A strontium-on-barium substitution (Sr_Ba) in barium chromate (I4_1/amd) (1 out of 6) was studied in PBEsol, where its computed maximum bandgap in the neighbourhood of the Fermi energy equals 2.464 eV and its computed electronic gap between occupied and empty levels equals 2.464 eV. When undoped BaCrO4 (Pnma) is measured, the band gap is 2.6 eV.
Within r2SCAN+SOC, a neutral vacancy on the tin sublattice (V_Sn) in Ba3Sn2BiO9 (P-3m1) (30 atoms per supercell, pure elements as reference) (remark: doubtful: it includes the strain energy of another functional's geometry) is found to have an E_form of 9.20 eV.
Within r2SCAN, a neutral vacancy on the aluminum sublattice (V_Al) in In3AlN2P2 (Amm2) (32 atoms per supercell, pure elements as reference) is found to have an E_form of 3.81 eV.
Within MACE-MPA-0 (machine-learned potential), a manganese-on-cadmium substitution (Mn_Cd) (site 1 of 6) in Cd8S5SeTe2 (Pmm2) (1 out of 16) is found to have a substitution energy of 0.30 eV.
Pb4SnSeTe4 (R-3m) was studied in PBEsol (remark: doubtful), where its effective mass of electrons equals 0.12 mₑ.
Sr8MgIn2 (Immm) was studied in TM, where its computed VBM–CBM gap equals 0.00 eV.
BaNi3 (11-20) (R-3m) (4.1 Å slab) was studied in SevenNet-l3i5 (machine-learned potential), where its surface energy γ equals 0.97 J m⁻².
Ba2Au3 (10-11) (R-3m) (12.2 Å slab) was studied in LDA, where its DOS near EF (about ±0.2 eV) equals 0.592 states/eV per atom.
A boron-on-oxygen substitution (B_O) in Sr3MgO (Pm-3m) (1 out of 8) was studied in r2SCAN, where its DOS near EF (about ±0.4 eV) equals 0.782 states/eV per atom.
Within r2SCAN, a calcium-on-barium substitution (Ca_Ba) in BaCuAs (P2_13) (1 out of 16) is found to have an a-axis lattice constant of 6.689 Å, an average of the 20 shortest interatomic distances from the doping site of 3.768 Å and a relative change in volume per atom of -0.589 %.
A neutral vacancy on the arsenic sublattice (V_As) in BaCrNiAs2 (I-4m2) (25 atoms per supercell, pure elements as reference) was studied in PBEsol, where its E_form equals 3.15 eV.
Within PBEsol, MgZnO2 (100) (P-4m2) (8.1 Å slab) is found to have an EA of 3.70 eV.
Sb substituting for Si in a sheet of SiTe2 (1 in 8) was studied in PBEsol, where its vacuum work function equals 4.73 eV.
A neutral vacancy on the yttrium sublattice (V_Y) in Y3PdZn3Si2 (P31m) (27-atom simulation cell) was studied in HSE06, where its DOS near EF (about ±0.4 eV) equals 0.349 states/eV per atom.
Within HSE06, a neutral vacancy on the silver sublattice (V_Ag) (8-fold site) in FeAg3F7 (Cmmm) (33 atoms per supercell, pure elements as reference) (remark: not the ground state; doubtful: it includes the strain energy of another functional's geometry) is found to have an E_form of 1.44 eV.
Within r2SCAN+D3(BJ)-ATM, an indium-on-gallium substitution (In_Ga) (site 2 of 3) in Ga5AlSb6 (Pmm2) (1 out of 10) is found to have a substitution energy of 0.10 eV.